First-principles data

Cu2MnTe4 (space group Imma)
functional: r2SCAN
ρλ product along the least favorable axis: 18.0 ×10⁻¹⁶ Ω m²
transport spin polarisation: 30 %